DFT results

formula  system  theory  remark  log10 of the rate in s⁻¹ at which a free site reacts over the barrier with the gas at 1 Torr, 25 °C  log10 of the rate in s⁻¹ at which a free site reacts over the barrier with the gas at 1 Torr, 250 °C  log10 of the rate in s⁻¹ at which a free site reacts over the barrier with the gas at 1 Torr, 600 °C  log10 of the rate constant (s⁻¹) from the adsorbed state at 25 °C  log10 of the rate constant (s⁻¹) from the adsorbed state at 250 °C  log10 of the rate constant (s⁻¹) from the adsorbed state at 600 °C
clean p(2×2)-reconstructed Si(100) surface with buckled dimers  etch step SF6(g) → 3 F (each on 1 Si) + SF3 (on 1 Si) (SF6 breaking its S-F bond), surface area of 1.18 nm² per cell  transition-state theory on HSE06-D3(BJ)//r2SCAN+rVV10  not checked against measurements  -4.6  -1.3  0.7  1.7  6.5  9.1